First-principles data

When the Sn-H pair (Sn_Hf–Hᵢ) in baddeleyite-type HfO₂ (total magnetic moment 0 μB for q = -1 and 1 μB for q = -2, metastable configuration at q = -1) is calculated with HISS (remark: one charge is never the lowest (negative U); the pair isn't bound at some charges; from an extrapolated curve; such values missed their lab check), the relaxation energy (charge -2, from the geometry of charge -1) is 1.33 eV and the Huang Rhys factor (charge -2, from the geometry of charge -1) is 34.